Compound & System & Theory & Remark & Shortest bond length O-Hf [Å] & Longest bond length O-Hf [Å] & Bond length O-Ti (to the adsorbate) [Å] \\
\hline
bare monoclinic HfO2(-111) & surface O atom (bonded to 3 Hf, and to Ti of the adsorbate; 1.1 Å below the adsorbate-free surface's top heavy atom) beside the adsorbed product of the step Ti(OiPr)4 → Ti(OiPr)3* + OiPr*, coverage 0.76 per nm² & r²SCAN+rVV10 & the product may have lower forms & 2.14 & 2.19 & 2.14 \\